compound	space group	system	method	result
NbIr	P4/mmm	+1.6% biaxial strain in the (110) plane	r²SCAN+SOC	mean density of states in a window of roughly ±0.2 eV centred on E_F 0.823 states/eV per atom; average Fermi velocity 5.997 10⁵ m/s
trigonal Nb3W2Mo4	#164	-	PBEsol	stiffness matrix element C44 129.7 GPa; VRH Poisson's ratio 0.315; longitudinal acoustic velocity (polycrystalline average) 5.829 km s⁻¹; isotropic aggregate V_S 3.030 km s⁻¹; Debye characteristic temperature from elastic data 400.5 K